Computed values

Formula	Case	Method	Remark	²⁹Si isotropic hyperfine coupling constant [MHz]	Anisotropic ²⁹Si hyperfine constant b (A∥ = a + 2b) [MHz]
c-Si	tantalum interstitial defect (Taᵢ), charge +1, spin 1, about C3v symmetry, nucleus: Si with 4 Si at 2.33 to 2.44 Å and 1 Ta at 2.49 Å, 2.49 Å from the atom with the most spin, mean of 3 alike	DD-PBE0 on HSE06 geometries	the ground state is unsure; sensitive to the k-mesh; the isotropic part lacks core polarization	3.26	0.84